compound; symmetry; functional; calculated minimum direct energy gap [eV]; calculated band gap with SOC [eV]; calculated direct gap Eg,dir with spin-orbit coupling included [eV]
LiTlCdSe3; Cm; HSE; 1.43; 1.30; 1.30